We ran r²SCAN on a Zn atom (neighbours O at 1.91, 1.96, 1.99 and 2.05 Å; nearest metal Ga at 3.03 Å; 5.43 Å from the defect) at an O vacancy (charge +1; the missing O was bonded to 2 In and 1 Zn; nearest metals In at 2.1 Å, Zn at 2.5 Å, In at 2.5 Å, Ga at 3.1 Å and Ga at 3.6 Å) in low-density amorphous InGaZnO₄ (4.75 g/cm³) (remark: a learned potential made the glass; this form is never the stable one in HSE06) and found that its s-orbital spin population in the atom's PAW sphere is 0.003 electrons, its p-projected spin density integrated over the atomic PAW sphere is 0.002 electrons and its d-projected spin population within the atomic PAW sphere is 0.002 electrons.
We ran HSE06 on r²SCAN geometries on an H atom (neighbours Zn at 1.77 Å (which has 4 O), Ga at 1.95 Å (4 O); nearest O at 2.10 and 2.25 Å) with the most spin in its sphere at an O vacancy holding two H (charge +1; as two H on metals; the missing O was bonded to 2 Ga and 2 Zn; nearest metals Ga at 2.2 Å, Zn at 2.4 Å, Ga at 2.4 Å, Zn at 2.6 Å and Ga at 3.6 Å) in amorphous gallium-zinc oxide (2:1 Ga:Zn) (remark: a learned potential made the glass; this form is never the stable one in HSE06) and found that its s-orbital spin population in the atom's PAW sphere is 0.245 electrons.
We ran HSE06 on r²SCAN geometries on an O atom (neighbours Ga at 1.83 Å (which has 4 O), Ga at 1.94 Å (5 O), In at 2.17 Å (5 O); 3.33 Å from the defect) at an O vacancy (charge +1; the missing O was bonded to 2 In and 2 Zn; nearest metals In at 1.9 Å, In at 2.3 Å, Zn at 2.3 Å, Zn at 2.4 Å and Zn at 3.4 Å) in a-InGaZnO (In:Ga:Zn = 1:3:2) (remark: a learned potential made the glass; this form is never the stable one in HSE06) and found that its s-orbital spin population in the atom's PAW sphere is 0.005 electrons and its p-projected spin density integrated over the atomic PAW sphere is 0.042 electrons.
When an In atom (neighbours O at 2.13, 2.14, 2.16, 2.17, 2.22 and 2.43 Å; nearest metal Ga at 3.06 Å; 3.64 Å from the defect) at an O vacancy (charge +1; the missing O was bonded to 3 Ga; nearest metals Ga at 1.5 Å, Ga at 2.4 Å, Ga at 2.7 Å, Ga at 2.8 Å and Ga at 3.1 Å) in amorphous In-Ga oxide (In:Ga = 1:5) is calculated with r²SCAN (remark: a learned potential made the glass; it may ionize in a larger cell; this form is never the stable one in HSE06), the s-orbital spin population in the atom's PAW sphere is 0.004 electrons, the p-projected spin density integrated over the atomic PAW sphere is 0.001 electrons and the d-projected spin population within the atomic PAW sphere is 0.000 electrons.